crystal; system; theory; remark; ΔE_TS (vs. separated reactants) [eV]; reaction barrier from the adsorbed state [eV]; ΔE_TS, inhibited minus uninhibited surface, each at its best site [eV]
OH-terminated amorphous HfO2 (6.7 OH nm⁻²); "reaction O-H* + Hf(NMe2)4 → O-Hf(NMe2)3* + HNMe2 (Hf(NMe2)4 = tetrakis(dimethylamido)hafnium) at a full inhibitor layer of benzoic acid (bound by PhCOOH + OH* → C7H5O2* + H2O; 5.0 per nm²), 1.19 nm² supercell"; rev-vdW-DF2//r2SCAN+rVV10; "not checked against measurements; from a constrained structure, not a true saddle; one patch of a glass that a learned potential made"; 8.69; 9.34; 10.36